{"formula": "S diffusion along the coincidence interface of Mo(001) with TiN(001)", "case": "matched at 8:9 surface cells, rotated by 45°, TiN strained by -0.7% and -0.7%", "xc": "RPBE", "remark": "the same calculation in r2SCAN missed its lab check; an idealized interface", "migration barrier of the pair of substitutional S and a vacancy on Mo sites (along [010]) [eV]": 1.99, "migration barrier of the pair of substitutional S and a vacancy on Mo sites (along [-100]) [eV]": 1.99, "migration barrier of the S interstitial or interstitialcy (along [010]) [eV]": 1.29, "migration barrier of the S interstitial or interstitialcy (along [-100]) [eV]": 1.29}